an isolated pair of neutral P and Ge atoms (lowest electronic state found, relative to the separate atoms) was studied in scalar-relativistic MP2 (remark: not checked against measurements), where its pair potential V(r) at r = 0.2 Å equals 9094.8 eV, its pair potential V(r) at r = 0.25 Å equals 5680.3 eV, its pair potential V(r) at r = 0.3 Å equals 3682.5 eV, its pair potential V(r) at r = 0.35 Å equals 2481.6 eV, its pair potential V(r) at r = 0.4 Å equals 1743.1 eV and its pair potential V(r) at r = 0.45 Å equals 1271.2 eV.

Within ωB97M-V with measured sublimation enthalpies and rev-vdW-DF2's formation energy of the solid, the reaction 2 Ni(CO)4(g) + 1/2 Si2H6(g) → Ni2Si(s) + 8 CO(g) + 3/2 H2(g) (remark: this method missed its lab check) is found to have an enthalpy of reaction at 298 K of -0.39 eV.

Mo deposition on an Mo(110) substrate by thermal ALD with sequential exposures to MoO2Br2 and then CO (doses: 10 Pa for 2 s then 100 Pa for 10 s, with 5 s purges) was studied in a mean-field microkinetic model on rev-vdW-DF2 (worse than guessing on published processes) (remark: this model missed its lab check; saturation is unsure, as dense layers rebuild the surface; no growth of Mo, with solid C favoured; that may be false, as this functional puts deposition too far uphill), where its net Mo gain per ALD cycle at a substrate temperature of 200 °C equals 0.00 atoms/nm².

Within transition-state theory on CCSD(T)//PBE0-D3(BJ), the gas-phase reaction PH2(NEt2) → PH3 + EtN=CHMe (remark: not checked against measurements) is found to have a log10 k∞ (s⁻¹) at 200 °C of -22.2, a log10 k∞ (s⁻¹) at 300 °C of -16.0 and a log10 k∞ (s⁻¹) at 400 °C of -11.6.

the gas-phase reaction Ir(hfac)(CO)2 → Ir(hfac)(CO) + CO (hfac: hexafluoroacetylacetonato) was studied in r²SCAN-D4//PBE0-D3(BJ) (remark: not checked against measurements), where its bond dissociation enthalpy (BDE) at 298 K equals 310.8 kJ mol⁻¹.

Within rev-vdW-DF2, CHOH adsorbed on Si-terminated Mo5Si3(110) is found to have a net adsorbate charge (Bader partitioning of the electron density) of -0.88 e, an adsorption-induced work function change at a coverage of one adsorbate per 1.01 nm² of -0.31 eV and a wavenumber of the stiffest harmonic adsorbate mode of 3426 cm-1.

Within rev-vdW-DF2//r²SCAN+rVV10, the etch step (*O)SiF3 + FNO(g) → *ONO + SiF4(g) (FNO breaking the last Si-O back bond; once the site has reacted with 1 HF) on amorphous SiO2 surface with 4.1 fluorine atoms per square nanometer (surface Si with pre-reaction bonds to F of 1.56, 1.57 and 1.57 Å and to O of 1.61 Å, of which the 1.61 Å one breaks, lateral cell area 1.45 nm²) (remark: not checked against measurements; one patch of a glass that a learned potential made; one site of one small amorphous model; the surface is metastable, as it has a lower form) is found to have an E_ads of the reactant (negative if bound) of -0.16 eV, an E(separated products) − E(separated reactants) of -0.12 eV, an energy of reaction for the most favourable site examined, with reactants and products at infinite separation of -0.22 eV, a reaction energy ΔE_r (free reactants to adsorbed products, desorption excluded) of -0.29 eV and a desorption energy E_des of the volatile product of 0.17 eV.

Within r2SCAN, Si_P in InP (charge state -1) is found to have a Si self-force constant (same in all directions) of 11.6 eV/Å².

Within RPBE//r²SCAN+rVV10, the reaction Zr(py)* + pyridine(g) → Zr(py)2* (py = pyridine) at the added Zr atom (originally bonded to 6 F) on β-ZrF4(100) with one additional formula unit of ZrF4 (in-plane supercell area: 1.54 nm2) (remark: not checked against measurements; a state may be metastable; crowded by its periodic images) is found to have a reaction energy ΔE for taking up the ligand of -0.31 eV.

Within r²SCAN+rVV10, antipolar orthorhombic (Pbca) Hf0.5Zr0.5O2 with Mg on 3.12% of the cation sites and compensating vacancies on 1.56% of the O sites (clamped to the polar phase's (111) plane at -3% biaxial strain, in its own lowest orientation, one quasi-random Zr16Hf15MgO63 cell) is found to have a V per cation of 32.27 Å³ and a half the trace of the in-plane stress tensor (tensile positive) of -11.7 GPa.

The reaction [Cl]* + Ru(EtCp)2 → EtCp* + [Cl]Ru(EtCp) (Ru(EtCp)2 = bis(ethylcyclopentadienyl)ruthenium) at a full inhibitor layer of dichlorodimethylsilane (bound by SiMe2Cl2 → SiC2H6Cl* + Cl*; 1.7 per nm²), less one molecule per cell, on pristine TiN(100) (1.78 nm² periodic slab model) was studied in r²SCAN+rVV10 (remark: not checked against measurements), where its ΔE‡ relative to the separated reactants equals 0.92 eV, its ΔE‡ (from the adsorbed state) equals 2.31 eV and its ΔE, separated reactants → separated products equals 2.70 eV.

Within HSE06 on r²SCAN geometries, an O atom (bonded to 1 Ga and 2 Zn at 1.82 to 1.95 Å) in amorphous oxide with a metal composition of In:Ga:Zn = 5:1:3 (quenched structure 1, no defects) (remark: such values missed their lab check; a learned potential made the glass) is found to have a C_Q(¹⁷O) of 4.64 MHz.

Within B2GP-PLYP-D3(BJ)//ωB97X-D3(BJ), gaseous PtO⁺ (quartet, cation of: platinum monoxide) (remark: the doublet is spin-contaminated, so the true gap may differ much) is found to have an E_el(doublet) − E_el(quartet) of 0.31 eV.

Within ωB97M-V//ωB97X-D3(BJ), the gas-phase dissociative electron attachment e⁻ + Ru(CO)(CNMe) → Ru(CO) + CNMe⁻ (as loosely held pieces) (CNMe: methyl isocyanide) (remark: not checked against measurements; unsure, as CCSD(T) disagrees; a ground state's spin is unsure) is found to have a thermodynamic energy threshold E_thr at 0 K of 1.74 eV.

Within HSE06 on r²SCAN+rVV10 geometries, AlN in the flat-layer P6_3/mmc-type hexagonal structure (planarity imposed), with Mg on 25% and Ta on 12.5% of cation sites (ε_xx = ε_yy = +1% referred to the wurtzite phase's (0001) plane, one SQS realization, Al30Mg12Ta6N48) (remark: this method missed its lab check) is found to have a theoretical E_g (counting any defect levels) of 1.62 eV.

the reaction Al(CH3)3* → Al(CH3)2* + CH3* on Al/Ni-terminated NiAl(110) precovered with 8.5 CO per nm² (periodic surface cell of 0.94 square nanometres) was studied in harmonic transition-state theory on optB88-vdW//rev-vdW-DF2 (remark: the same calculation in rev-vdW-DF2 missed its lab check on clean surfaces' barriers; the barrier may be far too high, as the top wasn't joined to the reactant; no saddle, as the path falls straight to the products), where its log10 k_b (s⁻¹ per site, unit coverages) at 300 °C equals 9.0.

Within r²SCAN-D4//ωB97X-D3(BJ), dissociative electron attachment to gas-phase BH2(AsH3) yielding H⁻ and BH(AsH3) (remark: not checked against measurements; a ground state's spin is unsure; a species has a lower, rearranged form; the neutral has a lower form) is found to have a thermodynamic energy threshold E_thr at 0 K of 3.42 eV.

Within G0W0 from r²SCAN + r²SCAN relaxation energies, Mg on Ce's site in ceria (CeO2) in Fm-3m (remark: r2SCAN misplaces the host's 4f levels; the host's gap may be too narrow; the carriers probably lie mostly on the host's atoms; not converged with the cell's size; not checked against measurements) is found to have a transition level ε(0/+) measured from the VBM of 0.97 eV.

an O vacancy with 2 Al in place of 2 Hf beside it near the interface of monoclinic HfO2(001) on amorphous SiO2 (0.7 Å from interface 1 in m-HfO2) was studied in HISS (remark: one site in one model; a hybrid's energy for a metal is a doubtful reference; not checked against measurements), where its passivation reaction energy (negative if exothermic) exchanging atoms with fcc Al and hcp Hf (Fermi level at mid-gap of monoclinic HfO2) equals 4.19 eV.

Within r²SCAN+rVV10//rev-vdW-DF2, solid W(C10H16Si)(CO)3 (C10H16Si has SMILES Cc1ccc([Si](C)(C)C)cc1) (molecular crystal, SG P21/c, 4 f.u./primitive cell, hypothetical packing modeled on the Cr analog) (remark: the same calculation in rev-vdW-DF2 missed its lab check on differences between like compounds) is found to have a sublimation energy at 0 K without ZPE of 133.0 kJ mol⁻¹ and a heat of sublimation at 298 K (approximated as static energy − 2RT) of 128.1 kJ mol⁻¹.

a two-atom system of uncharged Ni and Pb in free space (collision: head-on, energy: CM frame, electronic state: lowest found) was studied in scalar-relativistic ωB97M-V (remark: not checked against measurements), where its r_min(E = 1000 eV) equals 0.668 angstrom and its r_min(E = 3000 eV) equals 0.4908 angstrom.

one added water molecule (whole or as two hydroxyls) in amorphous Ga-Zn oxide (Ga:Zn = 1:2) (at a site beside a void where it rests at charge 0 as two hydroxyls, with O bonded to Ga at 1.90 Å, Zn at 2.02 Å, Zn at 2.43 Å, and O bonded to Zn at 1.96 Å, Zn at 1.97 Å, Fermi level at the conduction band minimum, against water vapour) was studied in HISS (remark: a learned potential made the glass; not checked against measurements, and a related check on crystals missed; without dispersion; one site in one model), where its formation energy of the defect in the 0 charge state equals -0.73 eV.

Within HSE06, the Si_Ga-V_Ga associate in GaN (q = +1, S = 3/2, approximately C1 symmetry) (remark: a state with opposed spins is lower; the ground state is unsure) is found to have a spin population summed over all Ga atoms of -0.04 electrons, a spin population summed over all N atoms of 3.04 electrons and a spin population summed over all Si atoms of 0.00 electrons.

Within transition-state theory on rev-vdW-DF2//r²SCAN+rVV10, the reaction O-H* + HfCl4 → O-HfCl3* + HCl at a full inhibitor layer of (dimethylamino)trimethylsilane (bound by SiMe3(NMe2) + H* → SiC3H9* + C2H7N; 2.7 per nm²), less one molecule per cell, on model native oxide of W: a-WO3, 4.1 OH nm⁻² (in-plane cell area 1.46 nm², pressure of the gas 10 Pa) (remark: not checked against measurements; from a constrained structure, not a true saddle; one patch of a glass that a learned potential made; with estimated vibrations) is found to have an Arrhenius activation energy of the surface reaction starting from the adsorbed state at 250 °C of 1.63 eV, a decadic logarithm of the rate coefficient in s⁻¹ for reaction out of the adsorbed state at 250 °C of -2.7 and a log10 γ (γ = reaction probability per collision) at 250 °C of -11.9.